Calculated properties

silanol-terminated SiO2(101) in the α-cristobalite structure, α_OH = 4.9 OH/nm² (single silanols only), reaction O-AlEt2* → O-Al(CH2CH2)* + C2H6 (hydrogen transfer between ligands; following O-H* + AlEt3 → O-AlEt2* + C2H6; the grafted Al is bonded to one O and one OH of the surface), A = 1.63 nm² per surface cell by transition-state theory on ωB97M-V//r²SCAN+rVV10 (remark: not checked against measurements; a lower path may exist) -> log10[k(100 °C)/s⁻¹] -29.3, log10[k(200 °C)/s⁻¹] -20.4, log10[k(300 °C)/s⁻¹] -14.5, log10[k(400 °C)/s⁻¹] -10.4
otherwise H-covered 4H-SiC(000-1) with bilayer steps, reaction Br* + H* → HBr(g) (recombinative desorption) at an atom of a step's edge and a top atom bonded to it (Si-Br and C-H), 2.62 nm² cell by transition-state theory on rev-vdW-DF2//r²SCAN+rVV10 (remark: r2SCAN+rVV10 missed its lab check on barriers; the products lie above the transition state; the saddle may be that of another motion) -> log10[k(1100 °C)/s⁻¹] 2.6, log10[k(1350 °C)/s⁻¹] 4.6, log10[k(1600 °C)/s⁻¹] 6.0